First-principles data

[MACE-MPA-0 (machine-learned potential)] B1 tantalum monocarbide(110) surface, 9.5 Å film: E_surf = 2.65 J m⁻² [experiment: TaC (phase not stated): mean surface energy 1.29 J/m² (1373 K)]
[PBEsol] BaAu2(11-20) surface in P6/mmm, #191, 4.8 Å film: vacuum work function = 3.96 eV
[r2SCAN] hexagonal Laves phase LuOs2: E_form = -0.43 eV per atom
[PBE+D3] InGaSSe in R3m, sheet, 4 layers (remark: doubtful): ionisation energy = 4.44 eV